When the saddle point for the gas-phase AlH(CH3)2 + SiCl(CH3)3 → AlH(CH3)Cl + Si(CH3)4 ligand-exchange reaction (singlet-state reaction) is calculated with ωB97X-D3(BJ), the Si-C distance (forming bond) is 2.55 Å and the Si-C Mayer bond order (forming bond) is 0.34.
We ran B3LYP-D4/C-PCM on the intermediate in the aqueous cleavage of the Si-C bond of SiF3-CH2SiH3 (a cluster model of SiC or SiCO) by OH⁻ with N(CH3)4⁺ (3 further explicit waters, etchant at 1 mol/L, its parts already together, associative path; at this point: adduct) and found that its Si-C distance (bond to the leaving group) is 1.869 Å, its Si-O distance (new bond) is 1.683 Å and its angle between the new bond and the bond to the leaving group is 124 degrees.
When the transition state of the gas-phase protolysis Si(CH3)4 + PH3 → CH3Si(CH3)2PH2 + CH4 (singlet path) is calculated with ωB97X-D3(BJ), the Si-C distance (breaking bond) is 2.21 Å, the Si-C Mayer bond order (breaking bond) is 0.52, the H-P distance (breaking bond) is 1.96 Å, the H-P Mayer bond order (breaking bond) is 0.33, the Si-P distance (forming bond) is 2.73 Å and the Si-P Mayer bond order (forming bond) is 0.44.
We ran ωB97X-D3(BJ) on SiH(CH3)(OH)2 + H2O → SiH(OH)3 + CH4 (gas-phase protonolysis) and found that its Si-C distance (reacting bond in the first reactant) is 1.85 Å, its Si-C Mayer bond order (reacting bond in the first reactant) is 1.12, its Hirshfeld charge on the Si in the first reactant is 0.46 e, its H-O distance (reacting bond in the second reactant) is 0.96 Å and its H-O Mayer bond order (reacting bond in the second reactant) is 1.00.
When the second transition state in the aqueous cleavage of the Si-C bond of SiF3-CH2SiH3 (a cluster model of SiC or SiCO) by water (helped by ethylenediamine) (3 further explicit waters, etchant at 1 mol/L, associative path; at this point: Si-O forms and H transfer) is calculated with B3LYP-D4/C-PCM, the Si-C distance (bond to the leaving group) is 1.934 Å, the magnitude of the imaginary frequency is 219 cm-1, the Si-O distance (forming bond) is 2.000 Å and the angle between the forming bond and the bond to the leaving group is 88 degrees.
We ran ωB97X-D3(BJ) on the saddle point for the gas-phase GaH(C2H5)2 + SiH4 → GaH2(C2H5) + SiH3CH2CH3 ligand-exchange reaction (singlet-state reaction) and found that its Si-C distance (forming bond) is 2.26 Å and its Si-C Mayer bond order (forming bond) is 0.54.
We ran B3LYP-D4/C-PCM on the second transition state in the aqueous oxidation of the Si-C bond of Si(OH)2F-CH2SiH3 (a cluster model of SiC or SiCO) by H2SO5 (3 further explicit waters, etchant at 1 mol/L, its parts already together, multistep oxidation; at this point: C-O forms, Si-C breaks, O-O breaks and 2 H transfers) and found that its Si-C distance (bond to the leaving group) is 1.979 Å and its magnitude of the imaginary frequency is 532 cm-1.
When the second transition state in the aqueous cleavage of the Si-C bond of Si(OH)3-CH2F (a cluster model of a low-k film, as made or after a plasma) by HF2⁻ (3 further explicit waters, etchant at 1 mol/L, associative path; at this point: Si-C breaks and H transfer) is calculated with B3LYP-D4/C-PCM, the Si-C distance (bond to the leaving group) is 2.344 Å and the magnitude of the imaginary frequency is 701 cm-1.
When the intermediate in the aqueous cleavage of the Si-C bond of SiF3-CH2Si(OH)3 (a cluster model of SiC or SiCO) by water (3 further explicit waters, in pure water, associative path; at this point: adduct) is calculated with B3LYP-D4/C-PCM, the Si-C distance (bond to the leaving group) is 1.862 Å, the Si-O distance (new bond) is 1.752 Å and the angle between the new bond and the bond to the leaving group is 120 degrees.
When the saddle point for the gas-phase W(CH3)6 + SiH2Cl2 → W(CH3)5Cl + SiH2ClCH3 ligand-exchange reaction (singlet-state reaction) is calculated with ωB97X-D3(BJ), the Si-C distance (forming bond) is 2.10 Å and the Si-C Mayer bond order (forming bond) is 0.71.
We ran ωB97X-D3(BJ) on the transition state of the gas-phase ligand exchange SiH(CH3)3 + SiH3N(CH3)2 → SiH(CH3)2(N(CH3)2) + SiH3CH3 (singlet-state reaction) and found that its Si-C distance (forming bond) is 2.32 Å and its Si-C Mayer bond order (forming bond) is 0.48.
When the gas-phase reaction Ru(cyclo[CHCHCHCHN])(EtCp) + Si(OH)3(Si(OH)3) → Ru(cyclo[CHCHCHCHN])(Si(OH)3) + Si(OH)3(cyclo[C(CH2CH3)CHCHCHCH]) (second reactant: a molecular model of an oxygen vacancy, which is an Si-Si bond; surface modeled: silica) is calculated with ωB97X-D3(BJ) (remark: the new group bends back onto the metal, which a surface may not allow), the Si-C distance (new bond in the second product) is 1.89 Å, the Si-C Mayer bond order (new bond in the second product) is 0.88 and the Hirshfeld charge on the Si in the second product is 0.51 e.
We ran B3LYP-D4/C-PCM on the first transition state for wet HF cleavage of the Si-C bond in Si(CH3)(OH)2-CH3, a low-k organosilicate cluster model, in water (3 further explicit waters, etchant at 1 mol/L, dissociative path; at this point: Si-C breaks and 3 H transfers) and found that its Si-C distance (bond to the leaving group) is 2.047 Å and its magnitude of the imaginary frequency is 574 cm-1.
We ran B3LYP-D4/C-PCM on the second transition state in the aqueous oxidation of the Si-C bond of Si(OH)F2-CH2SiH3 (a cluster model of SiC or SiCO) by peracetic acid (3 further explicit waters, etchant at 1 mol/L, multistep oxidation; at this point: Si-O forms and H transfer) and found that its Si-C distance (bond to the leaving group) is 1.871 Å, its magnitude of the imaginary frequency is 67 cm-1, its Si-O distance (forming bond) is 2.491 Å and its angle between the forming bond and the bond to the leaving group is 170 degrees.
We ran ωB97X-D3(BJ) on the transition state of the gas-phase protolysis Si(CH3)(N(CH3)2)(OCH3)2 + CH3OH → Si(N(CH3)2)(OCH3)3 + CH4 (singlet-state reaction) and found that its Si-C distance (breaking bond) is 2.19 Å, its Si-C Mayer bond order (breaking bond) is 0.64, its H-O distance (breaking bond) is 1.20 Å, its H-O Mayer bond order (breaking bond) is 0.39, its Si-O distance (forming bond) is 1.85 Å and its Si-O Mayer bond order (forming bond) is 0.71.
We ran ωB97X-D3(BJ) on the transition state of the gas-phase reaction Ru(cyclo[CHCHCHCHN])(EtCp) + Si(NH2)4 → Ru(cyclo[CHCHCHCHN])(NH2) + Si(NH2)3(cyclo[C(CH2CH3)CHCHCHCH]) (singlet path, step 1 of 2; second reactant: a molecular model of an amino group; surface modeled: silicon nitride) and found that its Si-C distance (bond that the reaction forms) is 2.15 Å and its Si-C Mayer bond order (bond that the reaction forms) is 0.57.
We ran B3LYP-D4/C-PCM on the second transition state in the aqueous cleavage of the Si-C bond of Si(OH)2-CH2 in the ring Si(OH)2CH2(SiH2CH2)2 (a cluster model of SiC or SiCO) by HF (3 further explicit waters, etchant at 1 mol/L, associative path; at this point: Si-C breaks and 2 H transfers) and found that its Si-C distance (bond to the leaving group) is 2.835 Å and its magnitude of the imaginary frequency is 307 cm-1.
When SiF(CH3)3 + HF → SiF2(CH3)2 + CH4 (gas-phase protonolysis) is calculated with ωB97X-D3(BJ), the Si-C distance (reacting bond in the first reactant) is 1.86 Å, the Si-C Mayer bond order (reacting bond in the first reactant) is 1.13, the Hirshfeld charge on the Si in the first reactant is 0.45 e, the H-F distance (reacting bond in the second reactant) is 0.93 Å and the H-F Mayer bond order (reacting bond in the second reactant) is 0.97.